Computed values

Within r2SCAN-L, Ir3Si2 in P-3m1 is found to have a theoretical Eg of 0.0 eV.
Within TASK, LiCuSiS₃ in P1 (1/1 SL) is found to have a theoretical Eg of 2.5 eV.
inverse Heusler Fe₂CoGe was studied in OFR2, where its theoretical Eg equals 0.0 eV.
Experimentally, PbSe (Fm-3m) has a band gap of 0.27 eV (cubic, 300 K). rock-salt PbSe in Fm-3m was studied in HSE06, where its theoretical Eg equals 0.8 eV.
CsRbH₂Te₂ in Pm (1/1 SL) was studied in r2SCANh, where its theoretical Eg equals 3.4 eV.
LiPd₂ in Fd3̄m was studied in MS0, where its theoretical Eg equals 0.0 eV.
Fe3CuBi2Sb2Te4 in P1 (2 + 2 superlattice) was studied in HSE06 (remark: not the ground state), where its theoretical Eg equals 0.0 eV.
Within HSE06, CsSbS₂ in R3m is found to have a theoretical Eg of 1.2 eV.
Within LDA, ZnCdSb₂P₂ in Pm (2/2 SL) is found to have a theoretical Eg of 0.0 eV.
AgAl in P2₁/m was studied in LDA, where its theoretical Eg equals 0.0 eV.
TlRbLi₂TeSe in Pm (2/2 SL) was studied in HSE06, where its theoretical Eg equals 2.1 eV.
CrCo₂Ru in I4̄m2 was studied in HSE06, where its theoretical Eg equals 0.0 eV.
Within r2SCAN, NiAu₂Zn in P4/mmm is found to have a theoretical Eg of 0.0 eV.
Within HSE06, MnCoFe₂Al₈ in P4/mmm (2/2 SL) is found to have a theoretical Eg of 0.0 eV.
Measurements on NbCo2 (Fd-3m) find a band gap of 0 eV (MgCu2 type, a metal, no gap). Within HSE06, C15 NbCo2 in Fd-3m is found to have a theoretical Eg of 0.0 eV.
YPtNiIn in P63mc was studied in MN12-SX, where its theoretical Eg equals 0.0 eV.